First-principles data

h-RuHfP, cell and coordinates from the r²SCAN meta-GGA by r2SCAN+SOC + Boltzmann transport with a constant mean free path (remark: the same calculation in r2SCAN missed its lab check; so anisotropic that a polycrystal's value can lie far from the mean) => apparent carrier density from the size of the mean Hall coefficient at 295 K 0.907 ×10²² cm⁻³, Hall mobility at 295 K per nm of mean free path 4.17 cm²/(V s)
hexagonal CuZr₅Sb₃ (P6₃/mcm), cell and coordinates from the r²SCAN meta-GGA by PBEsol + Boltzmann transport with a constant mean free path (remark: the same calculation in r2SCAN missed its lab check; so anisotropic that a polycrystal's value can lie far from the mean) => apparent carrier density from the size of the mean Hall coefficient at 295 K 1.34 ×10²² cm⁻³, Hall mobility at 295 K per nm of mean free path 1.98 cm²/(V s)
hexagonal Pt₉Sc₅Si₇ (P-6), cell and coordinates from the r²SCAN meta-GGA by r2SCAN+SOC + Boltzmann transport with a constant mean free path (remark: the same calculation in r2SCAN missed its lab check; so anisotropic that a polycrystal's value can lie far from the mean) => apparent carrier density from the size of the mean Hall coefficient at 295 K 0.550 ×10²² cm⁻³, Hall mobility at 295 K per nm of mean free path 1.61 cm²/(V s)
C14 SrMg2 (P63/mmc), r2SCAN structure by PBEsol + Boltzmann transport with a constant mean free path (remark: the same calculation in r2SCAN missed its lab check) => apparent carrier density from the size of the mean Hall coefficient at 295 K 0.793 ×10²² cm⁻³, Hall mobility at 295 K per nm of mean free path 4.00 cm²/(V s)
monoclinic Ru₂Y₅ (C2/c), r²SCAN geometry, b < c < a setting by HSE06 + Boltzmann transport with a constant mean free path (remark: the same calculation in r2SCAN missed its lab check) => apparent carrier density from the size of the mean Hall coefficient at 295 K 0.828 ×10²² cm⁻³, Hall mobility at 295 K per nm of mean free path 2.24 cm²/(V s)
orthorhombic IrLiB (Fddd), r²SCAN geometry, a < b < c setting by r2SCAN+SOC + Boltzmann transport with a constant mean free path (remark: the same calculation in r2SCAN missed its lab check) => apparent carrier density from the size of the mean Hall coefficient at 295 K 0.640 ×10²² cm⁻³, Hall mobility at 295 K per nm of mean free path 1.61 cm²/(V s)
tetragonal AlIr₅Mg₂B₂ (P4/mbm), cell and coordinates from the r²SCAN meta-GGA by PBEsol + Boltzmann transport with a constant mean free path (remark: the same calculation in r2SCAN missed its lab check; so anisotropic that a polycrystal's value can lie far from the mean) => apparent carrier density from the size of the mean Hall coefficient at 295 K 3.87 ×10²² cm⁻³, Hall mobility at 295 K per nm of mean free path 1.08 cm²/(V s)
hexagonal GaCuZr (P6₃/mmc), cell and coordinates from the r²SCAN meta-GGA by LAK + Boltzmann transport with a constant mean free path (remark: the same calculation in r2SCAN missed its lab check; the lattice has imaginary phonons at 295 K in one or more functionals) => apparent carrier density from the size of the mean Hall coefficient at 295 K 2.98 ×10²² cm⁻³, Hall mobility at 295 K per nm of mean free path 1.95 cm²/(V s)